DFT results

LAK gives Hg2PbGeP4 (#82) a formation enthalpy of 0.2 eV/atom.
LDA predicts that YAlF6 (#225) ((001) biaxial strain, ε∥ = +3%, ε⊥ = 0) has an E_strained − E_unstrained of 22.67 meV atom⁻¹ and a mean in-plane stress (negative in compression) of 7.406 GPa.
PBEsol gives Ti4W5 (#164) (remark: without LO-TO splitting) a highest-frequency Γ mode without LO–TO splitting of 251 cm-1.
PBEsol predicts that zinc monoselenide (+2.25% axial strain in the [110] direction) (remark: doubtful) has a static dielectric constant κ of 10. When unstrained ZnSe (F-43m) is measured, the static permittivity is 8.8.
r²SCAN gives AuSbO4 (#15) a formation enthalpy of -0.8 eV/atom.
PET-MAD-S 1.6 (machine-learned potential) gives Ag2Zn3 (R-3m) a formation enthalpy of 0.0 eV/atom.
DD-PBE0 gives BaAl2O4 (P6322) (+5.4% shear strain between [1-100] and [0001]) a calculated smallest direct gap of 7.559 eV. In the lab, unstrained BaAl2O4 (P63) shows a band gap of 5.8 eV (approximate).
r2SCAN+D4 gives ordered Cd0.2Zn0.8Se0.4Te0.6 (#160) a harmonic mean of the directional hole effective masses of 0.306 mₑ.